Simulation summary

r2SCAN+rVV10 run on clean (0001) surface of titanium, surface Ti atom (bonded to 9 Ti, and to F, O and 2 C of the adsorbate; 0.1 Å above the adsorbate-free surface's top heavy atom) beside reacted hexafluoroacetylacetone (enol) (split into C5HF4O2 (on Ti), 2 × F (on Ti) and H (on Ti)), surface coverage 0.84 nm⁻² (remark: other products may be lower) finished: smallest bond length d(Ti–Ti) = 2.81 Å, upper end of the Ti–Ti bond-length range = 2.99 Å, r(Ti_surf–F_ads) = 2.16 Å, r(Ti_surf–O_ads) = 2.17 Å, shortest surface–adsorbate Ti–C distance = 2.42 Å, longest Ti–C(ads) bond length = 2.46 Å